Computed values

bixbyite indium(III) oxide [#206], In-site vacancy (V_{In}), charge +2, spin 3/2, on the In site with 6 O at a mean 2.19 Å, about C2 symmetry, nucleus: In with 6 O at 2.13 to 2.20 Å, 2.17 Å from the atom with the most spin, mean of 2 alike; HSE06 (remark: a lower, rearranged state exists; the state is in doubt; the ground state is unsure; the isotropic part lacks core polarization); isotropic hyperfine coupling constant a_iso for ¹¹⁵In -39.4 MHz; b(¹¹⁵In) (A∥ = a + 2b) 0.31 MHz
InGaZnO4 [P2/m], Sn on Ga's site next to interstitial O, Ga and Zn ordered in rows, charge 0, spin 1/2, about C1 symmetry, nucleus: In with 7 O at 2.17 to 2.38 Å, 2.38 Å from the atom with the most spin; HSE06 (remark: this charge is never the stable one; the isotropic part lacks core polarization); isotropic hyperfine coupling constant a_iso for ¹¹⁵In -85.5 MHz; b(¹¹⁵In) (A∥ = a + 2b) -1.94 MHz
zinc-blende InP [F-43m], vacancy of P, charge +2, spin 1/2, about C3v symmetry, nucleus: In with 4 P at 2.55 to 2.59 Å, 3.98 Å from the atom with the most spin, mean of 6 alike; DD-PBE0 on HSE06 geometries (remark: this charge is never the stable one; the isotropic part lacks core polarization); isotropic hyperfine coupling constant a_iso for ¹¹⁵In 32.6 MHz; b(¹¹⁵In) (A∥ = a + 2b) 2.10 MHz